Simulation summary

When an In atom (neighbours O at 2.10, 2.10, 2.13, 2.18 and 2.21 Å; nearest metal Ga at 2.91 Å; 4.75 Å from the defect) at an O vacancy (charge +1; the missing O was bonded to 2 In and 1 Ga; nearest metals In at 2.0 Å, Ga at 2.0 Å, In at 2.7 Å, Ga at 2.9 Å and Zn at 3.3 Å) in low-density a-InGaZnO4 (ρ = 5.53 g/cm³) is calculated with r2SCAN (remark: not checked against measurements; a learned potential made the glass; this method's Ga and In couplings were 30 to 70% too small in two measured radicals; the isotropic part lacks core polarization; this form is never the stable one in HSE06), the isotropic hyperfine constant A_iso of ¹¹⁵In is 90.1 MHz, the smallest-magnitude principal value of the ¹¹⁵In hyperfine tensor is 86.9 MHz, the ¹¹⁵In A-tensor principal value (middle by absolute value) is 87.2 MHz and the strongest principal hyperfine coupling to the indium-115 nucleus is 96.3 MHz.